t-HfO2 (001) slab in vacuum (P42/nmc, 7 cation layers), indices based on a 3.6 × 3.6 × 5.2 Å unit cell, bare surfaces
functional: r2SCAN+rVV10
remark: not checked against measurements
mean Bader charge of the cations in cation layer 1, counted inward from the surface and averaged over the two faces: 2.58 e
mean Bader charge of the cations in cation layer 2, counted inward from the surface and averaged over the two faces: 2.65 e
mean Bader charge of the cations in cation layer 3, counted inward from the surface and averaged over the two faces: 2.66 e
mean Bader charge of the cations in cation layer 4, counted inward from the surface and averaged over the two faces: 2.66 e